Calculated properties

* barium yttrium fluoride BaYF5 in P4/mmm: r2SCAN meta-GGA mean Bader charge (Ba) 1.73 e, mean Bader charge (Y) 2.43 e, mean Bader charge (F) -0.83 e
* LaScAs2 in R-3m: r2SCAN meta-GGA mean Bader charge (La) 1.64 e, mean Bader charge (Sc) 1.70 e, mean Bader charge (As) -1.67 e
* La-Co-Ir compound La12Co5Ir in C2/m: r2SCAN+rVV10 mean Bader charge (La) 0.80 e, mean Bader charge (Co) -1.53 e, mean Bader charge (Ir) -1.96 e
* La2Ga4O9 in Pbam: r2SCAN meta-GGA mean Bader charge (La) 2.18 e, mean Bader charge (Ga) 1.97 e, mean Bader charge (O) -1.36 e
* V-Tc compound VTc in Pm-3m: r2SCAN meta-GGA mean Bader charge (V) 0.98 e, mean Bader charge (Tc) -0.98 e
* La-Rh-In compound La3Rh2In4 in P-6: r2SCAN meta-GGA mean Bader charge (La) 1.36 e, mean Bader charge (Rh) -1.32 e, mean Bader charge (In) -0.36 e
* cesium holmium telluride CsHo3Te5 in Pnma: r2SCAN+rVV10 mean Bader charge (Cs) 0.80 e, mean Bader charge (Ho) 1.78 e, mean Bader charge (Te) -1.22 e
* potassium sodium iron oxide K2Na4Fe2O5 in P42/mnm: r2SCAN+U mean Bader charge (K) 0.78 e, mean Bader charge (Na) 0.85 e, mean Bader charge (Fe) 1.10 e, mean Bader charge (O) -1.44 e
* BaBiO3 (barium bismuthate) in Imma: r2SCAN meta-GGA mean Bader charge (Ba) 1.60 e, mean Bader charge (Bi) 2.21 e, mean Bader charge (O) -1.27 e
* Zr-Co-Sn compound Zr5CoSn3 in P63/mcm: r2SCAN meta-GGA mean Bader charge (Zr) 1.19 e, mean Bader charge (Co) -1.34 e, mean Bader charge (Sn) -1.53 e
* KNaAgP in P21/m: r2SCAN+rVV10 mean Bader charge (K) 0.73 e, mean Bader charge (Na) 0.82 e, mean Bader charge (Ag) -0.22 e, mean Bader charge (P) -1.33 e
* Cu4HfSe4 in I-42m: r2SCAN meta-GGA mean Bader charge (Cu) 0.35 e, mean Bader charge (Hf) 1.81 e, mean Bader charge (Se) -0.80 e
* Rb2CuCl2F4 in I4/mmm: r2SCAN meta-GGA mean Bader charge (Rb) 0.91 e, mean Bader charge (Cu) 1.37 e, mean Bader charge (Cl) -0.10 e, mean Bader charge (F) -0.75 e
* potassium magnesium beryllium selenide K2MgBe2Se4 in C2/m: r2SCAN meta-GGA mean Bader charge (K) 0.81 e, mean Bader charge (Mg) 1.68 e, mean Bader charge (Be) 1.64 e, mean Bader charge (Se) -1.64 e
* VZnFrP6O18 in P1: r2SCAN+U mean Bader charge (Fr) 0.95 e, mean Bader charge (Zn) 1.50 e, mean Bader charge (V) 2.10 e, mean Bader charge (P) 3.88 e, mean Bader charge (O) -1.55 e
* Nb-V-Mo compound NbV2Mo in P4/mmm: r2SCAN meta-GGA mean Bader charge (Nb) -0.09 e, mean Bader charge (V) 0.41 e, mean Bader charge (Mo) -0.74 e
* potassium copper nickel fluoride K4CuNi3F12 in I4/mmm: r2SCAN+U mean Bader charge (K) 0.90 e, mean Bader charge (Cu) 1.45 e, mean Bader charge (Ni) 1.49 e, mean Bader charge (F) -0.79 e
* VCoRuAl in F-43m: r2SCAN meta-GGA mean Bader charge (V) 1.12 e, mean Bader charge (Co) -0.85 e, mean Bader charge (Ru) -2.18 e, mean Bader charge (Al) 1.92 e
* Pt-Ag compound PtAg5 in Cmmm: r2SCAN meta-GGA mean Bader charge (Pt) -0.49 e, mean Bader charge (Ag) 0.10 e
* C13H11BF2N2O in P-1: r2SCAN+rVV10 mean Bader charge (C) 0.19 e, mean Bader charge (H) 0.08 e, mean Bader charge (B) 2.45 e, mean Bader charge (O) -1.32 e, mean Bader charge (N) -1.41 e, mean Bader charge (F) -0.86 e
* Sr-Rh-Ag compound Sr4RhAg3 in Pmm2: r2SCAN meta-GGA mean Bader charge (Sr) 1.28 e, mean Bader charge (Rh) -1.61 e, mean Bader charge (Ag) -1.17 e
* Mo-Ni-Zn compound MoNi6Zn in P4/mmm: r2SCAN meta-GGA mean Bader charge (Mo) 0.80 e, mean Bader charge (Ni) -0.19 e, mean Bader charge (Zn) 0.31 e
* barium lutetium iridium oxide Ba4LuIr3O12 in R-3m: r2SCAN meta-GGA mean Bader charge (Ba) 1.62 e, mean Bader charge (Lu) 2.17 e, mean Bader charge (Ir) 1.74 e, mean Bader charge (O) -1.16 e
* iron gallium germanide Fe15GaGe4 in P4/mmm: r2SCAN meta-GGA mean Bader charge (Fe) 0.13 e, mean Bader charge (Ga) -0.11 e, mean Bader charge (Ge) -0.48 e